Calculated properties

## Si(111) with one H bonded to every outermost Si atom, etch step (*Si)SiH3 + H2O(g) → *SiH + SiH3(OH)(g) (H2O breaking the last Si-Si back bond), 1.15 nm² cell
RPBE//r²SCAN+rVV10 results
remark: r2SCAN+rVV10 missed its lab check on barriers
activation barrier (from the adsorbed state): 1.52 eV
transition-state energy (relative to the separated reactants): 1.58 eV
reverse barrier (from the adsorbed products): 1.98 eV
overall barrier (largest rise from any state to a later one, desorption included): 1.58 eV